DFT results

Q: What does r2SCAN+rVV10 with HSE06 band edges give for Pd(111) deposited on HfO₂(1̄11) (baddeleyite structure)?
A: The electron barrier is 2.63 eV.

Task: estimate the r2SCAN with HSE06 band edges result for Zr3Cu4Si2 on GaSb(001) (remark: this method failed its lab check).
Answer: electron barrier 0.41 eV and hole barrier 0.13 eV